First-principles data

Compound	Theory	Remark	Eb of the adatom relative to the free atom (negative = bound) [eV]
isolated Mo adatom on Al(111) whose top layer contains Ag at a fraction of 1/4	r²SCAN+rVV10	this method missed its lab check on metal adatoms; the adatom is metastable, as it's lower once it enters or rearranges the surface; functionals disagree on its spin; the added element's arrangement is assumed	-2.482
a single Bi adatom on Mo(100)	RPBE	the same calculation in r2SCAN+rVV10 missed its lab check on metal adatoms	-4.088
a single W adatom on Cu(100) under 3% of biaxial compression	PBEsol	the same calculation in r2SCAN+rVV10 missed its lab check on metal adatoms; the adatom is metastable, as it's lower once it enters or rearranges the surface; functionals disagree on its spin	-4.101
Hf adatom on Rh(100)	RPBE	the same calculation in r2SCAN+rVV10 missed its lab check on metal adatoms	-7.425